Within rev-vdW-DF2//r2SCAN+rVV10, the etch step (*O)2Si(OH)2 + H2O(g) → (*O)Si(OH)3 + *OH (H2O breaking the Si-O back bond; once the site has reacted with 1 H2O) on amorphous SiO2 with 1.4 free OH per nm² (at the Si that starts bonded to O at 1.61, O at 1.63, O at 1.63 and O at 1.64 Å, whose 1.61 Å bond breaks, 1.45 nm² cell) (remark: r2SCAN+rVV10 missed its lab check on barriers; one patch of a glass that a learned potential made; one site of one small amorphous model; the surface is metastable, as it has a lower form) is found to have an activation barrier (from the adsorbed state) of 1.52 eV, a transition-state energy (relative to the separated reactants) of 0.83 eV and a reverse barrier of 1.22 eV.